Simulation summary

Formula, Space group, Functional, Lowest optical phonon frequency at Γ (imaginary shown as negative) [cm-1]
C6H12P2O8, P-1, rVV10, 56.00